Calculations on the reaction O-H* + InMe3 → O-InMe2* + CH4 (first ligand exchange) on dried amorphous SiO2, with strained, exposed Si and 1.4 free OH per nm² (calculated in a cell of 1.45 square nanometers) with transition-state theory on r2SCAN+rVV10 (remark: this method missed its lab check on barriers; may bind too strongly, as part of the slab is held; one patch of a glass that a learned potential made) yield a base-10 logarithm of the forward reaction rate constant (s⁻¹) from the adsorbed complex at 100 °C of 7.2, a base-10 logarithm of the forward reaction rate constant (s⁻¹) from the adsorbed complex at 200 °C of 8.2, a base-10 logarithm of the forward reaction rate constant (s⁻¹) from the adsorbed complex at 300 °C of 8.9 and a base-10 logarithm of the forward reaction rate constant (s⁻¹) from the adsorbed complex at 400 °C of 9.4.